Computed values

Compound; Symmetry; Method; Remark; Result
Zn3AsBr3; Pm; WC; -; harmonic mean of the directional hole effective masses 0.270 m_0
In3Al3AsN4Sb; Cm; optB88-vdW; doubtful; DOS within ~0.4 eV of E_F 0.210 states/eV per atom